First-principles data

At the ωB97X-D3(BJ) level, gaseous MoCp(NH2)2⁺ (triplet, cation of: diamido(cyclopentadienyl)molybdenum) (remark: a ground state's spin is unsure) shows a Hirshfeld charge on the Mo atom of 0.76 e, a Hirshfeld charge on the cyclopentadienyl ligand of 0.26 e, a Hirshfeld charge on each amido ligand of -0.01 e, a Hirshfeld spin population on the Mo atom of 1.82, a Hirshfeld spin population on the cyclopentadienyl ligand of 0.10 and a Hirshfeld spin population on each amido ligand of 0.04.
According to ωB97X-D3(BJ), gaseous MoOCl2⁺ (doublet, cation of: dichlorooxomolybdenum) has a Hirshfeld charge on the Mo atom of 1.05 e, a Hirshfeld charge on the O atom of -0.15 e, a Hirshfeld charge on each Cl atom of 0.05 e, a Hirshfeld spin population on the Mo atom of 0.91, a Hirshfeld spin population on the O atom of -0.03 and a Hirshfeld spin population on each Cl atom of 0.06.
At the ωB97X-D3(BJ) level, gaseous MoO2(acac)2⁺ (doublet, cation of: bis(acetylacetonato)dioxomolybdenum) shows a Hirshfeld charge on the Mo atom of 0.95 e, a least positive Hirshfeld charge on one lone O on the central Mo of -0.33 e, a most positive Hirshfeld charge on one lone O on the central Mo of -0.29 e, a least positive Hirshfeld charge on one acetylacetonato ligand of 0.10 e, a most positive Hirshfeld charge on one acetylacetonato ligand of 0.56 e and a Hirshfeld spin population on the Mo atom of 0.00.
According to ωB97X-D3(BJ), gaseous MoO2ClI⁻ (doublet, anion of: chloroiododioxomolybdenum) has a Hirshfeld charge on the Mo atom of 0.60 e, a Hirshfeld charge on each O atom of -0.45 e, a Hirshfeld charge on the Cl atom of -0.36 e, a Hirshfeld charge on the I atom of -0.35 e, a Hirshfeld spin population on the Mo atom of 0.78 and a Hirshfeld spin population on each O atom of 0.03.